Mo2SSe2Te (P3m1) (P3m1-type order, 4% pairs of dissimilar atoms) was studied in DFT (LDA) (remark: doubtful: it includes the strain energy of another functional's geometry), where its energy relative to the P3m1 ordering with 8% unlike pairs equals 2.642 meV/atom.